Computed values

Q: What does PBEsol on HSE06 geometries give for Nb on Si's site in diamond cubic Si (space group Fd-3m) (charge 0, spin 1/2, about D2d symmetry, nucleus: Nb with 4 Si at 2.51 to 2.52 Å, part of the defect and with the most spin) (remark: not checked against measurements)?
A: The quadrupole coupling eQVzz/h of ⁹³Nb is -34.4 MHz.